Calculated properties

* AgIn3Sn [Fmmm]: r2SCAN meta-GGA imaginary part of the interband dielectric function at 3 eV 6.3, imaginary part of the interband dielectric function at 5 eV 1.6
* MgW4Ir5 [P4/mmm]: r2SCAN meta-GGA imaginary part of the interband dielectric function at 3 eV 24, imaginary part of the interband dielectric function at 5 eV 14
* Sc2Pt2Zn [Immm]: r2SCAN meta-GGA imaginary part of the interband dielectric function at 0.5 eV 29, imaginary part of the interband dielectric function at 0.75 eV 40, imaginary part of the interband dielectric function at 1 eV 31, imaginary part of the interband dielectric function at 1.25 eV 20, imaginary part of the interband dielectric function at 1.5 eV 20, imaginary part of the interband dielectric function at 2 eV 13
* BaAg2AsSe4 [I222]: r²SCAN+rVV10 imaginary part of the interband dielectric function at 3 eV 3.9, imaginary part of the interband dielectric function at 5 eV 6.5
* Ti4Nb3Al [P4/mmm]: r2SCAN meta-GGA imaginary part of the interband dielectric function at 3 eV 16, imaginary part of the interband dielectric function at 5 eV 11
* CoNiIr2 [C2/m]: r2SCAN meta-GGA imaginary part of the interband dielectric function at 3 eV 18, imaginary part of the interband dielectric function at 5 eV 6.2
* LaMg2Zn2In2 [R-3m]: r2SCAN meta-GGA imaginary part of the interband dielectric function at 3 eV 14, imaginary part of the interband dielectric function at 5 eV 4.8
* TiVB4 [Immm]: r2SCAN meta-GGA imaginary part of the interband dielectric function at 3 eV 13, imaginary part of the interband dielectric function at 5 eV 9.3
* Sc2TaPd9 [P4/mmm]: r2SCAN meta-GGA imaginary part of the interband dielectric function at 3 eV 23, imaginary part of the interband dielectric function at 5 eV 7.2
* YMg2Al5 [I4/mmm]: r2SCAN meta-GGA imaginary part of the interband dielectric function at 0.5 eV 95, imaginary part of the interband dielectric function at 0.75 eV 72, imaginary part of the interband dielectric function at 1 eV 54, imaginary part of the interband dielectric function at 1.25 eV 44, imaginary part of the interband dielectric function at 1.5 eV 34, imaginary part of the interband dielectric function at 2 eV 32
* RhAu5Zn8 [I-4]: r2SCAN meta-GGA imaginary part of the interband dielectric function at 0.5 eV 139, imaginary part of the interband dielectric function at 0.75 eV 79, imaginary part of the interband dielectric function at 1 eV 48, imaginary part of the interband dielectric function at 1.25 eV 36, imaginary part of the interband dielectric function at 1.5 eV 29, imaginary part of the interband dielectric function at 2 eV 19
* AgCu2GeSe4 [I-42m]: r2SCAN meta-GGA imaginary part of the interband dielectric function at 3 eV 4.6, imaginary part of the interband dielectric function at 5 eV 7.0
* Cd2OSe [Cmc21]: r2SCAN meta-GGA imaginary part of the interband dielectric function at 3 eV 2.6, imaginary part of the interband dielectric function at 5 eV 5.6
* YPdSb2 [P4/nmm]: r2SCAN meta-GGA imaginary part of the interband dielectric function at 3 eV 12, imaginary part of the interband dielectric function at 5 eV 7.1
* Ba3Pd7B2 [R-3m]: r2SCAN meta-GGA imaginary part of the interband dielectric function at 3 eV 13, imaginary part of the interband dielectric function at 5 eV 5.8
* Pt8Ge [I4/mmm]: r2SCAN meta-GGA imaginary part of the interband dielectric function at 0.5 eV 119, imaginary part of the interband dielectric function at 0.75 eV 71, imaginary part of the interband dielectric function at 1 eV 49, imaginary part of the interband dielectric function at 1.25 eV 37, imaginary part of the interband dielectric function at 1.5 eV 30, imaginary part of the interband dielectric function at 2 eV 25
* Zr5In6 [Immm]: r2SCAN meta-GGA imaginary part of the interband dielectric function at 0.5 eV 63, imaginary part of the interband dielectric function at 0.75 eV 47, imaginary part of the interband dielectric function at 1 eV 38, imaginary part of the interband dielectric function at 1.25 eV 33, imaginary part of the interband dielectric function at 1.5 eV 27, imaginary part of the interband dielectric function at 2 eV 20
* La2Ga5Al [Amm2]: r2SCAN meta-GGA imaginary part of the interband dielectric function at 0.5 eV 40, imaginary part of the interband dielectric function at 0.75 eV 37, imaginary part of the interband dielectric function at 1 eV 38, imaginary part of the interband dielectric function at 1.25 eV 42, imaginary part of the interband dielectric function at 1.5 eV 44, imaginary part of the interband dielectric function at 2 eV 27
* InGaBi [P21/m]: r²SCAN+rVV10 imaginary part of the interband dielectric function at 0.5 eV 122, imaginary part of the interband dielectric function at 0.75 eV 65, imaginary part of the interband dielectric function at 1 eV 60, imaginary part of the interband dielectric function at 1.25 eV 65, imaginary part of the interband dielectric function at 1.5 eV 46, imaginary part of the interband dielectric function at 2 eV 32
* Sc3Ni2PdSn3 [P-62m]: r2SCAN meta-GGA imaginary part of the interband dielectric function at 0.5 eV 1.6, imaginary part of the interband dielectric function at 0.75 eV 12, imaginary part of the interband dielectric function at 1 eV 41, imaginary part of the interband dielectric function at 1.25 eV 27, imaginary part of the interband dielectric function at 1.5 eV 23, imaginary part of the interband dielectric function at 2 eV 25
* Ti2Pd3In [P-3m1]: r2SCAN meta-GGA imaginary part of the interband dielectric function at 3 eV 14, imaginary part of the interband dielectric function at 5 eV 8.8
* Y5Se6 [C2/m]: r²SCAN+rVV10 imaginary part of the interband dielectric function at 0.5 eV 1.3, imaginary part of the interband dielectric function at 0.75 eV 20, imaginary part of the interband dielectric function at 1 eV 8.7, imaginary part of the interband dielectric function at 1.25 eV 3.9, imaginary part of the interband dielectric function at 1.5 eV 1.9, imaginary part of the interband dielectric function at 2 eV 0.98
* Sc4Al3Ge [Pmm2]: r2SCAN meta-GGA imaginary part of the interband dielectric function at 3 eV 9.2, imaginary part of the interband dielectric function at 5 eV 11
* YRuZn [Imma]: r2SCAN meta-GGA imaginary part of the interband dielectric function at 3 eV 13, imaginary part of the interband dielectric function at 5 eV 5.9
* Hf2PTe [P63/mmc]: r2SCAN meta-GGA imaginary part of the interband dielectric function at 3 eV 9.6, imaginary part of the interband dielectric function at 5 eV 13
* MnFeRhSi [F-43m]: r2SCAN meta-GGA imaginary part of the interband dielectric function at 3 eV 17, imaginary part of the interband dielectric function at 5 eV 11
* PtGaAl [F-43m]: r2SCAN meta-GGA imaginary part of the interband dielectric function at 0.5 eV 12, imaginary part of the interband dielectric function at 0.75 eV 29, imaginary part of the interband dielectric function at 1 eV 32, imaginary part of the interband dielectric function at 1.25 eV 15, imaginary part of the interband dielectric function at 1.5 eV 8.0, imaginary part of the interband dielectric function at 2 eV 3.6
* TaV2C2 [R-3m]: r2SCAN meta-GGA imaginary part of the interband dielectric function at 3 eV 15, imaginary part of the interband dielectric function at 5 eV 11
* Zr3AuZn2 [P4/mmm]: r2SCAN meta-GGA imaginary part of the interband dielectric function at 0.5 eV 51, imaginary part of the interband dielectric function at 0.75 eV 47, imaginary part of the interband dielectric function at 1 eV 34, imaginary part of the interband dielectric function at 1.25 eV 31, imaginary part of the interband dielectric function at 1.5 eV 23, imaginary part of the interband dielectric function at 2 eV 23
* ScPd2Pb [Fm-3m]: r2SCAN meta-GGA imaginary part of the interband dielectric function at 3 eV 15, imaginary part of the interband dielectric function at 5 eV 11
* La2Pt4GaSb3 [P-4m2]: r2SCAN meta-GGA imaginary part of the interband dielectric function at 3 eV 11, imaginary part of the interband dielectric function at 5 eV 7.8
* LaRu2SiAs [I4mm]: r2SCAN meta-GGA imaginary part of the interband dielectric function at 0.5 eV 20, imaginary part of the interband dielectric function at 0.75 eV 25, imaginary part of the interband dielectric function at 1 eV 18, imaginary part of the interband dielectric function at 1.25 eV 12, imaginary part of the interband dielectric function at 1.5 eV 13, imaginary part of the interband dielectric function at 2 eV 14